Simulation summary

crystal  system  theory  remark  base-10 logarithm of the first-order rate constant in s⁻¹ for reaction of the adsorbed reactant at 25 °C  base-10 logarithm of the first-order rate constant in s⁻¹ for reaction of the adsorbed reactant at 250 °C  base-10 logarithm of the first-order rate constant in s⁻¹ for reaction of the adsorbed reactant at 600 °C
α-cristobalite SiO2(101) with 4.9 single silanols per nm²  etch step (*O)SiF(CH3)2 + HF(g) + NH3(g) → *OH + NH3(g) + SiF2(CH3)2(g) (HF breaking the last Si-O back bond, with NH3 as the proton's relay), 1.63 nm² cell  transition-state theory on rev-vdW-DF2//r²SCAN+rVV10  r2SCAN+rVV10 missed its lab check on barriers; a barrierless path may exist; a higher saddle may lie on the way; a proton is already shared or passed in the adsorbed state; the products lie above the transition state  -3.3  3.7  7.4